Simulation summary

mBEEF run on InNi4 (Immm), no spin (remark: doubtful: it includes the strain energy of another functional's geometry) finished: energy relative to the ferromagnetic start = 56.64 meV per Ni atom
r²SCAN run on LaNi₂S₄ (I4₁/a, #88), AFM stacking of FM (001) layers (remark: doubtful: the cells may differ in a second way, such as a distortion that only some of them made, so their differences needn't come from the stated change) finished: energy relative to the ferromagnetic start = -1.74 meV per Ni atom
BEEF-vdW run on Ni₃Cd (I4/mmm, #139), AFM stacking of FM (100) layers (remark: doubtful: it includes the strain energy of another functional's geometry) finished: energy relative to the ferromagnetic start = 4.12 meV per Ni atom
MS-B86bl run on Rb₃NiO₂ (P4₂/mnm, #136), NSP calculation (remark: doubtful: it includes the strain energy of another functional's geometry) finished: energy relative to the ferromagnetic start = 563.5 meV per Ni atom
BEEF-vdW run on Sn₂NiF₆ (P3̄, #147), NSP calculation (remark: doubtful: it includes the strain energy of another functional's geometry) finished: energy relative to the ferromagnetic start = 1277 meV per Ni atom
AM05 run on Pt₄NiAg (P4/mmm, #123), NSP calculation (remark: doubtful: it includes the strain energy of another functional's geometry) finished: energy relative to the ferromagnetic start = 9.94 meV per Ni atom
HSE06 run on Ni₅Pd (P4/mmm, #123), NSP calculation (remark: doubtful: it includes the strain energy of another functional's geometry) finished: energy relative to the ferromagnetic start = 401.9 meV per Ni atom
r²SCAN run on Rb₂LiNiF₆ (Fm3̄m, #225), AFM stacking of FM (111) layers (remark: doubtful: it includes the strain energy of another functional's geometry) finished: energy relative to the ferromagnetic start = 21.27 meV per Ni atom